Calculated properties

Q: What does r2SCAN give for the F_i^{0} defect in HgMnF6 (space group R-3) (32-atom simulation cell)?
A: The net spin magnetic moment per cell is 13 Bohr magnetons and the largest local spin magnetic moment μ_spin is 2.564 Bohr magnetons.

Q: What does SCAN give for the N_O defect (site 3 of 3) in KLaTi2O6 (space group P4/mmm) (16.7% N substitution) (remark: doubtful: the cell isn't fully relaxed)?
A: The net spin magnetic moment per cell is 1 Bohr magnetons and the largest local spin magnetic moment μ_spin is 0.629 Bohr magnetons.

Task: estimate the r2SCAN result for the V_N^{0} defect (next to 3 Al and 1 In) in InAlN2 (space group P3m1) (36-atom simulation cell) (remark: doubtful).
Answer: net spin magnetic moment per cell 0.481 Bohr magnetons and largest local spin magnetic moment μ_spin 0.016 Bohr magnetons

Task: estimate the PBEsol result for a neutral Mn vacancy in NaCuMnSe2 (space group Cm) (30-atom cell) (remark: doubtful: the moment doesn't fit the electron count, so bands are partly filled on this k-mesh).
Answer: net spin magnetic moment per cell 4.431 Bohr magnetons and largest local spin magnetic moment μ_spin 3.851 Bohr magnetons

Q: What does PBEsol+SOC give for the N_S^{0} defect in Li9NS3 (space group Pm-3m) (52-atom simulation cell)?
A: The net spin magnetic moment per cell is 0.999 Bohr magnetons, the largest local spin magnetic moment μ_spin is 0.397 Bohr magnetons and the largest magnitude of the atomic orbital moment μ_L is 0.002 Bohr magnetons.

Task: estimate the DSH result for the Ni_Zn defect in ZnTe (space group F-43m) (site fraction 1/27).
Answer: net spin magnetic moment per cell 2 Bohr magnetons and largest local spin magnetic moment μ_spin 1.785 Bohr magnetons

Q: What does PBEsol give for the K_i^{0} defect in KCrS2 (space group R3m) (28-atom simulation cell)?
A: The net spin magnetic moment per cell is 20 Bohr magnetons and the largest local spin magnetic moment μ_spin is 2.717 Bohr magnetons.

Task: estimate the PBEsol result for the V_Ga^{0} defect (site 5 of 6) in Ga6Al2AsSb7 (space group P3m1) (48-atom simulation cell) (remark: doubtful: the moment doesn't fit the electron count, so bands are partly filled on this k-mesh).
Answer: net spin magnetic moment per cell 0.711 Bohr magnetons and largest local spin magnetic moment μ_spin 0.143 Bohr magnetons

Q: What does AM05+SOC give for Pd substituting for Zn in ZnO2 (space group Pa-3) (1 in 16)?
A: The net spin magnetic moment per cell is 1.99 Bohr magnetons, the largest local spin magnetic moment μ_spin is 1.141 Bohr magnetons and the largest magnitude of the atomic orbital moment μ_L is 0.156 Bohr magnetons.

Task: estimate the TASK result for the Br_O defect (4-fold site) in Ba4Ta2O9 (space group P63/m) (site fraction 1/18).
Answer: net spin magnetic moment per cell 1.026 Bohr magnetons

Task: estimate the HSE06 result for the Er_Lu defect in fergusonite LuNbO4 (space group C2/c) (site fraction 1/4).
Answer: net spin magnetic moment per cell 3 Bohr magnetons and largest local spin magnetic moment μ_spin 2.955 Bohr magnetons

Q: What does r²SCAN+D3(BJ)-ATM give for the In_V defect in LuVO4 (space group C2/c) (site fraction 1/4)?
A: The net spin magnetic moment per cell is 2 Bohr magnetons and the largest local spin magnetic moment μ_spin is 0.617 Bohr magnetons.